Simulation summary

| formula | space group | system | functional | net magnetic moment μ [μB per atom] |
|---|---|---|---|---|
| La2Fe2O3S2 | I4/mmm, #139 | (101)-layered antiferromagnetic order | AM05 | 0.00 |